DFT results

Q: What does GFN1-xTB (tight binding) give for InGa3N4 [P1]?
A: The mean atomic volume is 14 A^3/atom.